Calculated properties

an isolated pair of neutral Sn and La atoms (lowest electronic state found, classical scattering by the repulsive part of the potential, by centre-of-mass energy) was studied in scalar-relativistic ωB97M-V (remark: not checked against measurements), where its momentum transfer cross-section σmt at a collision energy of 100 eV equals 6.07 Å², its momentum transfer cross-section σmt at a collision energy of 300 eV equals 3.78 Å², its momentum transfer cross-section σmt at a collision energy of 1000 eV equals 2.11 Å² and its momentum transfer cross-section σmt at a collision energy of 3000 eV equals 1.13 Å².

an isolated neutral S–Cr atom pair (lowest-energy state found, classical scattering from the repulsive branch, as a function of c.m. collision energy) was studied in scalar-relativistic r2SCAN (remark: not checked against measurements), where its momentum transfer cross-section σmt at a collision energy of 100 eV equals 3.07 Å², its momentum transfer cross-section σmt at a collision energy of 300 eV equals 1.84 Å², its momentum transfer cross-section σmt at a collision energy of 1000 eV equals 0.895 Å² and its momentum transfer cross-section σmt at a collision energy of 3000 eV equals 0.405 Å².

Within scalar-relativistic CCSD(T), an isolated pair of neutral Ne and Au atoms (lowest electronic state found, classical scattering by the repulsive part of the potential, by centre-of-mass energy) (remark: not checked against measurements) is found to have a momentum transfer cross-section σmt at a collision energy of 100 eV of 3.55 Å², a momentum transfer cross-section σmt at a collision energy of 300 eV of 2.15 Å², a momentum transfer cross-section σmt at a collision energy of 1000 eV of 1.11 Å² and a momentum transfer cross-section σmt at a collision energy of 3000 eV of 0.548 Å².

Within scalar-relativistic MP2, an isolated neutral Ni–Cu atom pair (lowest-energy state found, classical scattering from the repulsive branch, as a function of c.m. collision energy) (remark: not checked against measurements; less sure, as one determinant describes the pair poorly) is found to have a momentum transfer cross-section σmt at a collision energy of 100 eV of 3.36 Å².

Within scalar-relativistic CCSD(T), an isolated neutral Br–Ru atom pair (lowest-energy state found, classical scattering from the repulsive branch, as a function of c.m. collision energy) (remark: not checked against measurements) is found to have a momentum transfer cross-section σmt at a collision energy of 100 eV of 4.55 Å², a momentum transfer cross-section σmt at a collision energy of 300 eV of 2.95 Å², a momentum transfer cross-section σmt at a collision energy of 1000 eV of 1.61 Å² and a momentum transfer cross-section σmt at a collision energy of 3000 eV of 0.843 Å².

Within scalar-relativistic ωB97M-V, an isolated neutral Mg–Rb atom pair (lowest-energy state found, classical scattering from the repulsive branch, as a function of c.m. collision energy) (remark: not checked against measurements) is found to have a momentum transfer cross-section σmt at a collision energy of 100 eV of 3.75 Å², a momentum transfer cross-section σmt at a collision energy of 300 eV of 2.00 Å², a momentum transfer cross-section σmt at a collision energy of 1000 eV of 0.973 Å² and a momentum transfer cross-section σmt at a collision energy of 3000 eV of 0.441 Å².

Within scalar-relativistic MP2, an isolated neutral Al–Fe atom pair (lowest-energy state found, classical scattering from the repulsive branch, as a function of c.m. collision energy) (remark: not checked against measurements; less sure, as one determinant describes the pair poorly; far from CCSD(T), as second order isn't enough) is found to have a momentum transfer cross-section σmt at a collision energy of 100 eV of 2.85 Å², a momentum transfer cross-section σmt at a collision energy of 300 eV of 1.70 Å², a momentum transfer cross-section σmt at a collision energy of 1000 eV of 0.798 Å² and a momentum transfer cross-section σmt at a collision energy of 3000 eV of 0.364 Å².

an isolated neutral K–Pb atom pair (lowest-energy state found, classical scattering from the repulsive branch, as a function of c.m. collision energy) was studied in scalar-relativistic MP2 (remark: not checked against measurements; less sure, as one determinant describes the pair poorly), where its momentum transfer cross-section σmt at a collision energy of 3000 eV equals 0.823 Å².

Within scalar-relativistic Hartree-Fock, an isolated neutral Ca–Zn atom pair (lowest-energy state found, classical scattering from the repulsive branch, as a function of c.m. collision energy) (remark: not checked against measurements) is found to have a momentum transfer cross-section σmt at a collision energy of 100 eV of 3.57 Å², a momentum transfer cross-section σmt at a collision energy of 300 eV of 2.02 Å², a momentum transfer cross-section σmt at a collision energy of 1000 eV of 1.04 Å² and a momentum transfer cross-section σmt at a collision energy of 3000 eV of 0.519 Å².

Within scalar-relativistic PBE0, an isolated neutral Te–Xe atom pair (lowest-energy state found, classical scattering from the repulsive branch, as a function of c.m. collision energy) (remark: not checked against measurements) is found to have a momentum transfer cross-section σmt at a collision energy of 100 eV of 6.33 Å², a momentum transfer cross-section σmt at a collision energy of 300 eV of 3.93 Å², a momentum transfer cross-section σmt at a collision energy of 1000 eV of 2.18 Å² and a momentum transfer cross-section σmt at a collision energy of 3000 eV of 1.15 Å².

an isolated neutral Br–I atom pair (lowest-energy state found, classical scattering from the repulsive branch, as a function of c.m. collision energy) was studied in scalar-relativistic Hartree-Fock (remark: not checked against measurements), where its momentum transfer cross-section σmt at a collision energy of 100 eV equals 5.44 Å², its momentum transfer cross-section σmt at a collision energy of 300 eV equals 3.34 Å², its momentum transfer cross-section σmt at a collision energy of 1000 eV equals 1.82 Å² and its momentum transfer cross-section σmt at a collision energy of 3000 eV equals 0.947 Å².

an isolated neutral K–Nb atom pair (lowest-energy state found, classical scattering from the repulsive branch, as a function of c.m. collision energy) was studied in scalar-relativistic CCSD(T) (remark: not checked against measurements; less sure, as one determinant describes the pair poorly), where its momentum transfer cross-section σmt at a collision energy of 100 eV equals 4.19 Å², its momentum transfer cross-section σmt at a collision energy of 300 eV equals 2.50 Å², its momentum transfer cross-section σmt at a collision energy of 1000 eV equals 1.28 Å² and its momentum transfer cross-section σmt at a collision energy of 3000 eV equals 0.615 Å².

an isolated neutral B–Tl atom pair (lowest-energy state found, classical scattering from the repulsive branch, as a function of c.m. collision energy) was studied in scalar-relativistic ωB97M-V (remark: not checked against measurements), where its momentum transfer cross-section σmt at a collision energy of 100 eV equals 2.81 Å², its momentum transfer cross-section σmt at a collision energy of 300 eV equals 1.63 Å², its momentum transfer cross-section σmt at a collision energy of 1000 eV equals 0.787 Å² and its momentum transfer cross-section σmt at a collision energy of 3000 eV equals 0.354 Å².

an isolated pair of neutral Sr and Ag atoms (lowest electronic state found, classical scattering by the repulsive part of the potential, by centre-of-mass energy) was studied in scalar-relativistic Hartree-Fock (remark: not checked against measurements), where its momentum transfer cross-section σmt at a collision energy of 100 eV equals 4.89 Å², its momentum transfer cross-section σmt at a collision energy of 300 eV equals 3.10 Å², its momentum transfer cross-section σmt at a collision energy of 1000 eV equals 1.77 Å² and its momentum transfer cross-section σmt at a collision energy of 3000 eV equals 0.928 Å².

Within scalar-relativistic LDA, an isolated neutral Be–F atom pair (lowest-energy state found, classical scattering from the repulsive branch, as a function of c.m. collision energy) (remark: not checked against measurements) is found to have a momentum transfer cross-section σmt at a collision energy of 100 eV of 1.13 Å², a momentum transfer cross-section σmt at a collision energy of 300 eV of 0.520 Å², a momentum transfer cross-section σmt at a collision energy of 1000 eV of 0.176 Å² and a momentum transfer cross-section σmt at a collision energy of 3000 eV of 0.0558 Å².

an isolated pair of neutral La and Bi atoms (lowest electronic state found, classical scattering by the repulsive part of the potential, by centre-of-mass energy) was studied in scalar-relativistic LDA (remark: not checked against measurements), where its momentum transfer cross-section σmt at a collision energy of 100 eV equals 6.57 Å², its momentum transfer cross-section σmt at a collision energy of 300 eV equals 4.16 Å², its momentum transfer cross-section σmt at a collision energy of 1000 eV equals 2.38 Å² and its momentum transfer cross-section σmt at a collision energy of 3000 eV equals 1.33 Å².

an isolated pair of neutral Ba and Hg atoms (lowest electronic state found, classical scattering by the repulsive part of the potential, by centre-of-mass energy) was studied in scalar-relativistic ωB97M-V (remark: not checked against measurements), where its momentum transfer cross-section σmt at a collision energy of 100 eV equals 6.09 Å², its momentum transfer cross-section σmt at a collision energy of 300 eV equals 3.97 Å², its momentum transfer cross-section σmt at a collision energy of 1000 eV equals 2.33 Å² and its momentum transfer cross-section σmt at a collision energy of 3000 eV equals 1.31 Å².

an isolated neutral I–Lu atom pair (lowest-energy state found, classical scattering from the repulsive branch, as a function of c.m. collision energy) was studied in scalar-relativistic r2SCAN (remark: not checked against measurements), where its momentum transfer cross-section σmt at a collision energy of 100 eV equals 5.82 Å², its momentum transfer cross-section σmt at a collision energy of 300 eV equals 3.67 Å², its momentum transfer cross-section σmt at a collision energy of 1000 eV equals 2.06 Å² and its momentum transfer cross-section σmt at a collision energy of 3000 eV equals 1.16 Å².

an isolated pair of neutral As and Rb atoms (lowest electronic state found, classical scattering by the repulsive part of the potential, by centre-of-mass energy) was studied in scalar-relativistic PBE0 (remark: not checked against measurements), where its momentum transfer cross-section σmt at a collision energy of 100 eV equals 4.52 Å², its momentum transfer cross-section σmt at a collision energy of 300 eV equals 2.71 Å², its momentum transfer cross-section σmt at a collision energy of 1000 eV equals 1.45 Å² and its momentum transfer cross-section σmt at a collision energy of 3000 eV equals 0.760 Å².

an isolated neutral Ga–Rb atom pair (lowest-energy state found, classical scattering from the repulsive branch, as a function of c.m. collision energy) was studied in scalar-relativistic PBE0 (remark: not checked against measurements), where its momentum transfer cross-section σmt at a collision energy of 100 eV equals 4.26 Å², its momentum transfer cross-section σmt at a collision energy of 300 eV equals 2.55 Å², its momentum transfer cross-section σmt at a collision energy of 1000 eV equals 1.40 Å² and its momentum transfer cross-section σmt at a collision energy of 3000 eV equals 0.733 Å².

an isolated neutral V–Mn atom pair (lowest-energy state found, classical scattering from the repulsive branch, as a function of c.m. collision energy) was studied in scalar-relativistic r2SCAN (remark: not checked against measurements), where its momentum transfer cross-section σmt at a collision energy of 100 eV equals 2.74 Å², its momentum transfer cross-section σmt at a collision energy of 300 eV equals 1.75 Å², its momentum transfer cross-section σmt at a collision energy of 1000 eV equals 0.987 Å² and its momentum transfer cross-section σmt at a collision energy of 3000 eV equals 0.499 Å².

an isolated neutral Mg–Br atom pair (lowest-energy state found, classical scattering from the repulsive branch, as a function of c.m. collision energy) was studied in scalar-relativistic r2SCAN (remark: not checked against measurements; the basis may hold a barely bound electron too tightly), where its momentum transfer cross-section σmt at a collision energy of 300 eV equals 1.88 Å², its momentum transfer cross-section σmt at a collision energy of 1000 eV equals 0.932 Å² and its momentum transfer cross-section σmt at a collision energy of 3000 eV equals 0.423 Å².

an isolated neutral Mg–Ru atom pair (lowest-energy state found, classical scattering from the repulsive branch, as a function of c.m. collision energy) was studied in scalar-relativistic LDA (remark: not checked against measurements), where its momentum transfer cross-section σmt at a collision energy of 100 eV equals 3.47 Å², its momentum transfer cross-section σmt at a collision energy of 300 eV equals 2.07 Å², its momentum transfer cross-section σmt at a collision energy of 1000 eV equals 1.02 Å² and its momentum transfer cross-section σmt at a collision energy of 3000 eV equals 0.486 Å².

an isolated neutral Rb–Sr atom pair (lowest-energy state found, classical scattering from the repulsive branch, as a function of c.m. collision energy) was studied in scalar-relativistic LDA (remark: not checked against measurements), where its momentum transfer cross-section σmt at a collision energy of 100 eV equals 5.25 Å², its momentum transfer cross-section σmt at a collision energy of 300 eV equals 3.08 Å², its momentum transfer cross-section σmt at a collision energy of 1000 eV equals 1.56 Å² and its momentum transfer cross-section σmt at a collision energy of 3000 eV equals 0.820 Å².

Within scalar-relativistic Hartree-Fock, an isolated neutral Cr–I atom pair (lowest-energy state found, classical scattering from the repulsive branch, as a function of c.m. collision energy) (remark: not checked against measurements) is found to have a momentum transfer cross-section σmt at a collision energy of 100 eV of 4.83 Å², a momentum transfer cross-section σmt at a collision energy of 300 eV of 2.95 Å², a momentum transfer cross-section σmt at a collision energy of 1000 eV of 1.51 Å² and a momentum transfer cross-section σmt at a collision energy of 3000 eV of 0.781 Å².

Within scalar-relativistic MP2, an isolated neutral Fe–Xe atom pair (lowest-energy state found, classical scattering from the repulsive branch, as a function of c.m. collision energy) (remark: not checked against measurements; less sure, as one determinant describes the pair poorly) is found to have a momentum transfer cross-section σmt at a collision energy of 100 eV of 4.52 Å², a momentum transfer cross-section σmt at a collision energy of 300 eV of 2.82 Å² and a momentum transfer cross-section σmt at a collision energy of 1000 eV of 1.52 Å².

an isolated neutral Tc–Pb atom pair (lowest-energy state found, classical scattering from the repulsive branch, as a function of c.m. collision energy) was studied in scalar-relativistic LDA (remark: not checked against measurements), where its momentum transfer cross-section σmt at a collision energy of 100 eV equals 5.62 Å², its momentum transfer cross-section σmt at a collision energy of 300 eV equals 3.64 Å², its momentum transfer cross-section σmt at a collision energy of 1000 eV equals 2.10 Å² and its momentum transfer cross-section σmt at a collision energy of 3000 eV equals 1.18 Å².

an isolated neutral Ni–Os atom pair (lowest-energy state found, classical scattering from the repulsive branch, as a function of c.m. collision energy) was studied in scalar-relativistic PBE0 (remark: not checked against measurements), where its momentum transfer cross-section σmt at a collision energy of 100 eV equals 4.06 Å², its momentum transfer cross-section σmt at a collision energy of 300 eV equals 2.68 Å², its momentum transfer cross-section σmt at a collision energy of 1000 eV equals 1.58 Å² and its momentum transfer cross-section σmt at a collision energy of 3000 eV equals 0.894 Å².

Within scalar-relativistic ωB97M-V, an isolated neutral Te–Pt atom pair (lowest-energy state found, classical scattering from the repulsive branch, as a function of c.m. collision energy) (remark: not checked against measurements) is found to have a momentum transfer cross-section σmt at a collision energy of 100 eV of 5.71 Å², a momentum transfer cross-section σmt at a collision energy of 300 eV of 3.82 Å², a momentum transfer cross-section σmt at a collision energy of 1000 eV of 2.21 Å² and a momentum transfer cross-section σmt at a collision energy of 3000 eV of 1.25 Å².

Within scalar-relativistic MP2, an isolated neutral Mn–Co atom pair (lowest-energy state found, classical scattering from the repulsive branch, as a function of c.m. collision energy) (remark: not checked against measurements; less sure, as one determinant describes the pair poorly; far from CCSD(T), as second order isn't enough) is found to have a momentum transfer cross-section σmt at a collision energy of 100 eV of 2.93 Å², a momentum transfer cross-section σmt at a collision energy of 300 eV of 1.86 Å², a momentum transfer cross-section σmt at a collision energy of 1000 eV of 1.02 Å² and a momentum transfer cross-section σmt at a collision energy of 3000 eV of 0.542 Å².

Within scalar-relativistic MP2, an isolated pair of neutral Cr and Cs atoms (lowest electronic state found, classical scattering by the repulsive part of the potential, by centre-of-mass energy) (remark: not checked against measurements; less sure, as one determinant describes the pair poorly) is found to have a momentum transfer cross-section σmt at a collision energy of 100 eV of 4.64 Å², a momentum transfer cross-section σmt at a collision energy of 300 eV of 2.86 Å², a momentum transfer cross-section σmt at a collision energy of 1000 eV of 1.50 Å² and a momentum transfer cross-section σmt at a collision energy of 3000 eV of 0.785 Å².

Within scalar-relativistic MP2, an isolated pair of neutral Mo and Pt atoms (lowest electronic state found, classical scattering by the repulsive part of the potential, by centre-of-mass energy) (remark: not checked against measurements; far from CCSD(T), as second order isn't enough) is found to have a momentum transfer cross-section σmt at a collision energy of 100 eV of 4.92 Å², a momentum transfer cross-section σmt at a collision energy of 300 eV of 3.34 Å², a momentum transfer cross-section σmt at a collision energy of 1000 eV of 1.99 Å² and a momentum transfer cross-section σmt at a collision energy of 3000 eV of 1.12 Å².